Computed values

At the LDA level, SrBa2S3 (P-3m1) shows an energy of formation of -2.4 eV/atom.
According to vdW-DF3-opt1, LiTaF6 (Fm-3m) has a volume of 15 Å³/atom.
At the BLYP level, Ni5Tl (Cmmm) shows a density of states within about 0.2 eV of the Fermi level of 1.622 states/eV per atom, a spin polarisation near the Fermi level of -63.35 % and a largest spin moment on one atom of 0.437 μB.
At the HSE level, Mn2BeO3 (Imm2) (remark: not the ground state) shows a hole mass (harmonic mean over directions) of 1.004 m_e and a largest spin moment on one atom of 4.258 μB.
At the GGA-PBEsol level, GaInZn3Se6 (R3m) shows a volume of 24 Å³/atom.
According to MGGAC, CuPdLa2 (P4/mmm) has a theoretical band gap of 0.0 eV.
According to GFN1-xTB (tight binding), zinc blende AlAs (F-43m) (biaxially strained by -1% in the (111) plane) has an energy relative to the unstrained cell of 1.805 meV/atom and a mean in-plane stress, positive in tension of -1.340 GPa.
At the LDA level, TiP2O6F2 (P-3) shows a shear modulus (Hill average) of 30.24 GPa, a Young's modulus (Hill average) of 73.78 GPa, an elastic constant C11 of 109.8 GPa, an elastic constant C12 of -8.49 GPa and an elastic constant C13 of 34.97 GPa.
According to r²SCAN, Zn2MgSeTe2 (P3m1) ([0001] axis strained uniaxially by +2.4%) has a mean lattice thermal conductivity at 300 K of 6.503 W/(m K), a lattice thermal conductivity across the c axis at 300 K of 6.586 W/(m K), a lattice thermal conductivity along the c axis at 300 K of 6.336 W/(m K) and a mean lattice thermal conductivity at 300 K with a single isotope of each element of 6.723 W/(m K).
According to SevenNet-0 (machine-learned potential), Mn4Mg4Si3Ge (I4mm) (remark: not the ground state) has a shear modulus (Hill average) of 18.94 GPa, a Young's modulus (Hill average) of 52.36 GPa, a highest zone-centre vibration of the computed cell of 334.9 cm⁻¹, an energy of mixing from MgMnSi and MgMnGe in the P4/nmm structure of 0.438 meV/atom, a Poisson's ratio (Hill average) of 0.382 and a longitudinal speed of sound in a polycrystal of 4.838 km/s.
At the GGA-PBEsol level, Co2WSi6 (C222) shows a density of states within about 0.2 eV of the Fermi level of 0.740 states/eV per atom.
At the r²SCAN level, CsPSSe2 (Immm) ([100] axis strained uniaxially by -0.8%) shows a lowest optical phonon at the zone centre (negative if imaginary) of 28.14 cm⁻¹.
According to GGA-PBEsol, MgZnHg2S4 (I-42m) (on the lattice of MgCdHg2S4) (remark: without LO-TO splitting) has a top optical phonon of 292 cm-1.
According to r²SCAN, ZnAgAu2 (Fm-3m) (P = 16 GPa) has a lattice constant a of 6.231 Å, a density of 15.57 g/cm³, a mean distance to the nearest neighbour of 2.698 Å and a mean distance from the Au site to its 8 nearest neighbours of 2.698 Å.
At the rVV10 level, NbTa3Se8 (R3m) shows a volume of 23 Å³/atom.
According to GGA-PBEsol, MoWCSi (Pmm2) has a volume of 13 Å³/atom.
At the SG4 level, BaSr2CaSe4 (P2/m) (remark: doubtful: it includes the strain energy of another functional's geometry) shows an energy of formation of -2.0 eV/atom.
According to BEEF-vdW, AuCsSe (Cmcm) has an energy of formation of -0.8 eV/atom.
At the r²SCAN level, Al3In3NP5 (P3m1) ([1-100] axis strained uniaxially by +0.5%) shows a lattice constant a of 3.928 Å, a lattice constant c of 19.25 Å, a density of 3.850 g/cm³, a mean distance to the nearest neighbour of 2.340 Å, a shortest distance from N to its first shell of neighbours of 2.169 Å and a longest distance from N to its first shell of neighbours of 2.342 Å.
At the GGA-PBEsol level, AlBP2 (Pmn21) (+1.6% uniaxial strain along [001]) shows an energy relative to the unstrained cell of 2.510 meV/atom and a uniaxial stress, positive in tension of 3.260 GPa.
According to r²SCAN, Sr2Si2AsP3 (C2) has a static permittivity of 16.
According to HISS+SOC, γ′-AlPt3 ((110) in-plane biaxial strain of +1.6%, no out-of-plane cell relaxation) has a lowest optical phonon at the zone centre (negative if imaginary) of 103.8 cm⁻¹.
At the GGA-PBEsol level, ScNaO2 (R-3m) (P = 12 GPa) shows a lowest optical phonon at the zone centre (negative if imaginary) of -387.1 cm⁻¹.
According to GGA-PBEsol, ZnPtScMg (F-43m) has an elastic Debye temperature of 296.5 K.